Simulation summary

* TaMoCSi (space group R3m): SCAN calculated band gap 0.00 eV
* W2GeSi3 (space group Aem2): GGA-PBEsol calculated band gap 0.00 eV
* InGaAlAs3 (space group Imm2): HSE06@PBE calculated band gap 1.21 eV
* NbWIr6 (space group P-6m2): GGA-PBEsol calculated band gap 0.00 eV
* KLaTi2O6 (space group Amm2): SCAN calculated band gap 2.30 eV
* portlandite CaH2O2, (0001)-plane biaxial strain: -0.75%: PBE+D3(BJ) calculated band gap 4.37 eV
* Pt3SSe5 (space group P3m1), +1% biaxial strain in the (0001) plane: rev-vdW-DF2 calculated band gap 0.00 eV
* cubic molybdenum monocarbide (space group Fm-3m), under 3 GPa: RPBE calculated band gap 0.00 eV [observed: MoC (NaCl type, Fm-3m) at ambient pressure: band gap 0 eV (a metal, no gap)]
* Zn3GaAlO6 (space group R3m), -3% uniaxial strain along [0001]: GGA-PBE calculated band gap 1.66 eV
* ordered NbSeS0.5Te0.5, free-standing 2D crystal: HSE calculated band gap 0.00 eV
* Ge2As2STe4 (space group R3m), +2% biaxial strain in the (0001) plane: SCAN calculated band gap 0.36 eV
* In3Ga2P2As3 (space group R3m), at 1 GPa: r²SCAN calculated band gap 0.39 eV